First-principles data

| Formula | Symmetry | Method | Remark | Result | observed |
|---|---|---|---|---|---|
| V3Mo2Cr2 | C2/m | r2SCAN | - | largest on-site spin moment (sphere-integrated) 1.91 Bohr magnetons | - |
| orthorhombic Mg-Ag-Zn compound MgAg3Zn2 | #65 | r2SCAN | - | real part of the dielectric function at 633 nm -10; ε″(633 nm) 7.5 | - |
| V6CS2 | C2/m | r2SCAN | - | average Bader volume per V atom 10.6 Å^3; average Bader volume per C atom 10.7 Å^3; average Bader volume per S atom 16.0 Å^3 | - |
| monoclinic cesium potassium thallium fluoride Cs3K2TlF6 | #12 | r2SCAN+SOC | - | valence-band spin splitting 0.00 meV; valence-band spin-splitting coefficient α 0.00 eV Å; conduction-band spin splitting 0.00 meV; conduction-band spin-splitting coefficient α 0.00 eV Å | - |
| rhombohedral strontium copper platinum oxide Sr2CuPtO6 | #148 | HSE06 | - | calculated energy gap 0.00 eV | - |
| orthorhombic Ba-Au-Al compound BaAu3Al | #71 | r2SCAN | - | Ba 5d partial density of states at the Fermi level per eV per Ba atom 0.56; Au 5d partial density of states at the Fermi level per eV per Au atom 0.059; Al 3p partial density of states at the Fermi level per eV per Al atom 0.44 | - |
| monoclinic rubidium erbium tin telluride RbErSnTe3 | #11 | r2SCAN+rVV10 | - | hole effective mass along the b axis 0.70 m_0; effective mass of holes at an angle of 2° to [101] 0.88 m_0; effective mass of holes at an angle of 15° to [10−1] 8.6 m_0 | - |
| rhombohedral cesium actinium uranium oxide Cs2AcU3O12 | #166 | r2SCAN | - | magnetisation μ0M 0.033 T; spin polarization P at the Fermi energy -92 % | - |
| As2S3 | R-3m | r2SCAN+rVV10 | - | calculated minimum direct band gap 0.99 eV | As2S3 (phase not stated): smallest direct gap 2.9 eV (single crystal, optical absorption and reflectivity) |
| tetragonal Cd2GeSiP4 | #82 | r2SCAN | - | electron DOS effective mass 0.58 m_0; effective density of states for electrons at T = 300 K 1.1e+19 cm⁻³; ΔE to next CB 0.10 eV; hole effective mass 0.45 m_0; hole density-of-states effective mass 0.46 m_0; effective density of states in the valence band at 300 K 7.8e+18 cm⁻³ | - |
| monoclinic Y4AuPTe2 | #10 | r2SCAN+rVV10 | - | bare conduction-electron plasma energy Ep 2.60 eV; minimum unscreened plasma energy over polarizations 2.42 eV; energy of the lowest-lying plasmon 15.36 eV; solar-weighted absorptance of an optically thick sample 59 %; visible light transmission (VLT) through a 10 nm film 61 %; hyperbolic bandwidth 0.00 eV | - |
| orthorhombic chromium manganese silicide Cr2MnSi6 | #21 | r2SCAN | - | average Bader volume per Cr atom 9.9 Å^3; average Bader volume per Mn atom 10.4 Å^3; average Bader volume per Si atom 12.4 Å^3 | - |
| monoclinic cobalt manganese tin oxide Co3Mn3Sn2O16 | #8 | r2SCAN+U | - | ratio of bulk to shear moduli (K/G) 2.02; vl 6.74 km s⁻¹; shear-wave speed cs 3.68 km s⁻¹; average speed of sound 4.11 km s⁻¹; characteristic Debye temperature Θ 555 K; minimum lattice thermal conductivity 1.6 W/mK | - |
| orthorhombic CaMnOS | #62 | r2SCAN | - | electron DOS effective mass 1.8 m_0; effective density of states for electrons at T = 300 K 5.9e+19 cm⁻³; energy of the next same-spin conduction band above the lowest conduction band 0.00 eV; hole effective mass 3.5 m_0; hole density-of-states effective mass 7.4 m_0; effective density of states in the valence band at 300 K 5.1e+20 cm⁻³ | - |
| Ti2CTe | R3m | r2SCAN | - | minimum titanium–carbon bond distance d_min 2.17 Å; minimum titanium–tellurium bond distance d_min 2.81 Å | - |
| hexagonal ScZrCSe | #187 | r2SCAN | - | interband ε2 at 0.5 eV 1.1; interband ε2 at 0.75 eV 0.83; interband ε2 at 1 eV 4.3; interband ε2 at 1.25 eV 7.7; interband ε2 at 1.5 eV 11; interband ε2 at 2 eV 8.7 | - |
| ThTeO5 | C2/c | r2SCAN | - | effective electron mass along a* 0.40 m_0; electron effective mass me* along the b direction 0.51 m_0; electron effective mass along [001] 0.76 m_0 | - |
| K2Cu2SeS | Amm2 | r2SCAN+rVV10 | - | volume per atom 27.7 Å^3/atom | - |
| Ca2MgTaO6 | P21/c | r2SCAN | - | ratio of bulk to shear moduli (K/G) 2.17; vl 6.47 km s⁻¹; shear-wave speed cs 3.45 km s⁻¹; average speed of sound 3.86 km s⁻¹; characteristic Debye temperature Θ 502 K; minimum lattice thermal conductivity 1.4 W/mK | - |
| CaCN2 | R-3m | r2SCAN | - | splitting of the top two valence bands 0.00 eV | - |
| trigonal mercury cadmium sulfide Hg4CdS5 | #156 | r2SCAN+rVV10 | - | stiffness matrix element C11 81.3 GPa; stiffness matrix element C12 55.6 GPa; stiffness matrix element C13 47.5 GPa; stiffness matrix element C33 92.0 GPa; stiffness matrix element C44 11.4 GPa; stiffness matrix element C14 -0.1 GPa | - |
| monoclinic barium phosphide BaP2 | #7 | HSE06 | - | calculated energy gap 1.12 eV | - |
| β-GaS | P63/mmc | HSE06 | - | calculated minimum direct band gap 2.76 eV; calculated band gap including spin-orbit coupling 2.33 eV | smallest direct gap 2.83 eV (single crystal, 298 K, peak position, possibly excitonic, reflection peak), band gap 2.5 eV |
| monoclinic MnIn2Se2S2 | #5 | r2SCAN+rVV10 | - | volume per atom 26.1 Å^3/atom | - |
| orthorhombic SiOF2 | #57 | r2SCAN+rVV10 | - | enthalpy of formation -3.28 eV per atom | - |
| K2TlCuCl4 | Cmcm | r2SCAN+rVV10 | - | volume per atom 27.7 Å^3/atom | - |
| orthorhombic La-Cu-Ga compound La2Cu5Ga3 | #72 | r2SCAN | - | 450 nm reflectance 50 %; 550 nm reflectance 55 %; 633 nm reflectance 63 %; 650 nm reflectance 64 % | - |
| monoclinic potassium lithium neptunium telluride KLiNpTe3 | #11 | r2SCAN+rVV10 | - | separation of the two highest valence bands in the VBM spin channel 0.01 eV | - |
| rhombohedral ThHTeI | #160 | r2SCAN+rVV10 | - | average Bader volume per Th atom 21.6 Å^3; average Bader volume per H atom 7.9 Å^3; average Bader volume per Te atom 42.1 Å^3; average Bader volume per I atom 41.9 Å^3 | - |
| monoclinic lithium samarium iridium oxide LiSm2IrO6 | #14 | r2SCAN | 4f levels left out; 4f moments left out | pressure derivative of the band gap -3.5 meV/GPa; calculated bandgap volume deformation potential αV 0.45 eV; calculated hydrostatic deformation potential of the lowest direct gap (dE/d ln V) 0.45 eV; fractional change in magnetic moment per fractional change in volume 0.23; bulk modulus 131 GPa | - |
| monoclinic thallium silver protactinium selenide Tl3Ag2PaSe6 | #12 | r2SCAN+rVV10 | - | volume per atom 26.5 Å^3/atom | - |
| MnRh6SiAs3 | P-6m2 | r2SCAN+SOC | - | magnetic anisotropy energy density 0.13 MJ/m³; anisotropy energy E_ani 0.13 meV per magnetic atom; magnetocrystalline anisotropy field μ₀H_A 0.93 T; magnetic hardness parameter κ 1.17; theoretical (BH)_max 23 kJ/m³; net spin magnetization 0.34 T | - |